Calculated properties

r²SCAN predicts that the point defect V_Si⁰ in Ca3In2Si3O12 (#230) (Si-rich chemical potentials) has an E_form of 13.9 eV.
HSE06 predicts that a Mg atom occupying a Sm lattice site in RbSmO2 (R-3m) (remark: 4f levels left out) has a (+/2+) double donor level above the valence band of 0.75 eV, a (+/2+) double donor level below the conduction band of 4.18 eV, a (−/+) transition level above the valence band of 1.13 eV and a (−/+) transition level below the conduction band of 3.80 eV.
HSE06 predicts that the (10-11) surface of GdOF (R-3m) (ending in F over Gd, from the bulk band edges) has an electron affinity of 1.7 eV.
r²SCAN predicts that the La16Ni8O33 (001) surface (#82) (outermost layer O, subsurface 4 O) has a WF of 4.0 eV.
r²SCAN predicts that the (Si_i + Sb_Si) complex in Si-I (remark: the host may rearrange around Sb_Si–Si_i(-1)) has a (−/0) acceptor level above the valence band of 0.64 eV.
r²SCAN gives the CaTaRh2 (100) surface (#123) (outermost layer 2 Rh, subsurface CaTa) a WF of 3.9 eV.
r2SCAN with HSE06 band edges predicts that the point defect V_F in AgSbF6 (#206) (Δμ at the growth limit of lowest defect ΔHf) has a defect formation energy of the +1 charge state for EF at the valence band edge of -0.22 eV, a defect formation energy of the 0 charge state for EF at the valence band edge of 1.40 eV and a defect formation energy of the -1 charge state for EF at the valence band edge of 3.53 eV.
r²SCAN predicts that the La3CrWO6S3 (10-10) surface (#176) (outermost layer half a plane of Cr, subsurface S) has an out-of-plane displacement of outer chromium atoms (positive away from the slab centre) of -0.23 Å.
HSE06 predicts that the Mg2WO5 (010) surface (#63) (outermost layer 2 O, subsurface 2 Mg, from the bulk band edges) has an electron affinity of 4.3 eV.
r2SCAN with HSE06 band edges gives the point defect H_i in BaSr2O3 (#164) (Δμ at the growth limit of lowest defect ΔHf) (remark: further charges may be stable) a defect formation energy of the +1 charge state for EF at the valence band edge of -1.50 eV and a defect formation energy of the -1 charge state for EF at the valence band edge of 4.79 eV.
r²SCAN gives a substitutionally disordered alloy of Sc0.5La0.5Pd3 (#221) an average first-neighbour Sc–Pd interatomic distance of 2.84 Å and an average first-neighbour La–Pd interatomic distance of 2.94 Å.
r2SCAN+U predicts that the (111) surface of Y2NiMnO6 (P21/c) (ending in 3 O over O) has a local moment on the manganese atoms nearest the surface of 2.56 μB and a local moment on the nickel atoms nearest the surface of 1.61 μB.
r2SCAN with HSE06 band edges predicts that the point defect V_Ba in ordered Ba0.5Sr0.5AgTeF (#99) (Δμ at the growth limit of lowest defect ΔHf) (remark: further charges may be stable) has a defect formation energy of the -2 charge state for EF at the valence band edge of 2.14 eV.
r²SCAN gives the Ag3AsSe3 (11-20) surface (#161) (outermost layer Se, subsurface half a plane of As and Ag, from the bulk band edges) an ionisation energy of 4.9 eV.
r2SCAN with HSE06 band edges predicts that the point defect H_i in La2O2Se (#164) has a (−/+) transition level above the valence band of 1.63 eV and a (−/+) transition level below the conduction band of 1.75 eV.
r2SCAN+rVV10 gives the (110) surface of Ag3TaTe4 (P-43m) (ending in half a plane of Ag2Te2 over AgTaTe2) an out-of-plane displacement of outer tellurium atoms (positive away from the slab centre) of 0.01 Å and an out-of-plane displacement of outer silver atoms (positive away from the slab centre) of -0.47 Å.
HSE06 on a learned potential's paths predicts that S hopping between interstitial positions in Sb2S3 (#12) (path: the easiest) has a migration energy of 0.55 eV.
r2SCAN with HSE06 band edges gives the point defect Sn_As in Ti2RhIrAs2 (#6) (1b (0.62 0.5 0.38), allowed μi giving the lowest defect E_form) an E_form (EF at midgap) of -0.14 eV.
r²SCAN predicts that the point defect V_O⁰ in Ba4Ir3O10 (#14) (4e site (0.47, 0.15, 0.73), under O-rich conditions) has an E_form of 2.9 eV.
HSE06 gives the (V_N + Al_Ga) complex in wurtzite GaN a (+/3+) transition level above the valence band of 0.53 eV, a (+/3+) transition level below the conduction band of 2.67 eV, a (0/+) donor level above the valence band of 3.17 eV and a (0/+) donor level below the conduction band of 0.02 eV.
HSE06 gives H migration by the interstitial mechanism in Si3N4 (β-phase, charge +1) (remark: this method missed its lab check) an E_mig for diffusion along [0 0 1] of 1.24 eV.
r2SCAN+rVV10 gives the Ba2ZnS3 (101) surface (#62) (outermost layer Ba, subsurface 2 S and BaS) a specific surface energy of 0.7 J/m2.
r2SCAN+rVV10 predicts that the MgNi2Bi4 (023) surface (#63) (outermost layer Bi, subsurface Bi, MgBi, Ni and NiBi) has an isotropic surface stress f (tensile positive) of 0.5 N/m.
HSE06 gives the (H_i + Na_Mg) complex in rock-salt MgO a spin magnetic moment in the 0 charge state of 0 μB and a spin magnetic moment in the -2 charge state of 0 μB.